DFT results

compound; symmetry; system; method; remark; result
trigonal Ag3Al6Zn; P-3m1, No. 164; (10-10) surface plane, 5.1 Å film; HSE; doubtful: it includes the strain energy of another functional's geometry; surface energy γ 0.74 J/m2
tetragonal La8Sb5Te; I-4, No. 82; neutral missing Sb atom (site 2 of 2), 28-atom cell, from the pure elements; GGA-PBEsol; -; defect formation enthalpy ΔHf 3.80 eV
monoclinic Ag3Ni2O6Pt; C2/m, No. 12; neutral missing Ag atom (site 1 of 2), 36-atom cell, from the pure elements; r²SCAN; -; defect formation enthalpy ΔHf 0.74 eV
Rh6B2Sn3Bi2; P-62m; Ag substituting for Rh, 1 in 12; r²SCAN; -; "lattice constant a 6.726 Å; c-axis lattice parameter 5.701 Å; ⟨dNN⟩ (dopant site, 2-fold coordination) 2.389 Å; per-atom volume change ΔV/V0 1.998 %"
Al2AuGaLa; -; (100)-oriented film, about 9 Å thick ({100} on the underlying tetragonal axes), with Sn for the outermost Al; GGA-PBEsol; -; "mean nearest-neighbour distance 2.699 Å; separation of the outermost nuclei along the surface normal 7.398 Å; nearest-neighbor distance between a substituted site and the rest of the film 2.689 Å"
rhombohedral BrCa2N; R-3m, No. 166; neutral missing Ca atom, 28-atom cell, from the pure elements; GGA-PBEsol; -; defect formation enthalpy ΔHf 5.22 eV
monoclinic AgCa5; C2/m, No. 12; (1 0 0) surface plane, 12.1 Å film; r²SCAN; -; WF 2.91 eV
RuCuAl4; I4/mmm; Ag substituting for Ru, 1 in 4; GGA-PBEsol; -; D(E) averaged from about 0.4 eV below to about 0.4 eV above EF 0.403 states/eV per atom